Computed values

| Crystal | Method | Separation work [J/m²] | Shortest distance across the interface [Å] | Contact potential V$_c$ [eV] |
|---|---|---|---|---|
| Fm-3m Pb(111) on Fm-3m TaN(100), fit 2 | r2SCAN+rVV10 | 1.11 | 3.08 | 0.709 |